{"formula": "hydrogen-passivated germanium (111) surface", "case": "neutral Sb atom on Ge's site, surface supercell of 1.25 nm²", "xc": "RPBE//r2SCAN+rVV10", "remark": "r2SCAN+rVV10 missed its lab check", "segregation energy from the eighth atomic layer to the top atomic layer (negative if favourable) [eV]": 0.43, "segregation energy from the eighth atomic layer to the second atomic layer (negative if favourable) [eV]": 0.18, "segregation energy from the eighth atomic layer to the third atomic layer (negative if favourable) [eV]": 0.00, "segregation energy from the eighth atomic layer to the fourth atomic layer (negative if favourable) [eV]": 0.03, "segregation energy from the eighth atomic layer to the top atomic layer, with that site's H gone to the gas as ½ H2 (negative if favourable) [eV]": -1.20}
{"formula": "H-covered diamond(111)", "case": "neutral Sn atom on C's site, 0.88 nm² cell", "xc": "r2SCAN+rVV10", "remark": "this method missed its lab check; includes a rearrangement of the surface", "segregation energy from the eighth atomic layer to the top atomic layer (negative if favourable) [eV]": -6.86, "segregation energy from the eighth atomic layer to the second atomic layer (negative if favourable) [eV]": -4.37, "segregation energy from the eighth atomic layer to the third atomic layer (negative if favourable) [eV]": -1.80, "segregation energy from the eighth atomic layer to the fourth atomic layer (negative if favourable) [eV]": -0.32}
{"formula": "hydrogen-passivated silicon (111) surface", "case": "neutral Al atom on Si's site, surface supercell of 1.15 nm²", "xc": "HSE06-D3(BJ)//r2SCAN+rVV10", "remark": "r2SCAN+rVV10 missed its lab check", "segregation energy from the eighth atomic layer to the top atomic layer (negative if favourable) [eV]": 0.09, "segregation energy from the eighth atomic layer to the second atomic layer (negative if favourable) [eV]": 0.10, "segregation energy from the eighth atomic layer to the third atomic layer (negative if favourable) [eV]": -0.04, "segregation energy from the eighth atomic layer to the fourth atomic layer (negative if favourable) [eV]": 0.00, "segregation energy from the eighth atomic layer to the top atomic layer, with that site's H gone to the gas as ½ H2 (negative if favourable) [eV]": -0.17}
{"formula": "H-covered Ge(111)", "case": "neutral C atom on Ge's site, 1.25 nm² cell", "xc": "RPBE//r2SCAN+rVV10", "remark": "r2SCAN+rVV10 missed its lab check", "segregation energy from the eighth atomic layer to the top atomic layer (negative if favourable) [eV]": -1.32, "segregation energy from the eighth atomic layer to the second atomic layer (negative if favourable) [eV]": -0.51, "segregation energy from the eighth atomic layer to the third atomic layer (negative if favourable) [eV]": -0.26, "segregation energy from the eighth atomic layer to the fourth atomic layer (negative if favourable) [eV]": -0.05}